Computed values

monoclinic Cu2CdGeTeSSe2 (No. 8); PBEsol; polycrystalline shear modulus in the Voigt-Reuss-Hill approximation: 24.44 GPa; Young's modulus (Voigt–Reuss–Hill average): 65.17 GPa; maximum phonon frequency at Γ (simulation cell): 329.7 cm⁻¹; ΔE_mix vs. Fmm2 Cu2CdGeS2Se2 and Fmm2 Cu2CdGeTe2Se2: -0.457 meV per atom; VRH Poisson's ratio: 0.334; polycrystalline P-wave velocity: 4.145 km/s
trigonal BaTlO6I (No. 149); PBEsol; polycrystalline shear modulus in the Voigt-Reuss-Hill approximation: 28.47 GPa; Young's modulus (Voigt–Reuss–Hill average): 76.00 GPa; elastic stiffness constant C11: 149.9 GPa; elastic stiffness constant C12: 92.18 GPa; elastic stiffness constant C13: 45.88 GPa